Hg₄SeS₃(010) surface (C2) | DFT (r2SCAN) | surface energy: 0.19 J m⁻²